{"formula": "Ca3Al", "sg": "Pnma", "xc": "r2SCAN meta-GGA", "dNN(Ca–Al) [Å]": 3.21}